Calculated properties

crystal	system	theory	remark	migration barrier in all three dimensions [eV]
GaSb	interstitial chlorine diffusion, zinc-blende, q=-1	r2SCAN meta-GGA	not checked against measurements	1.04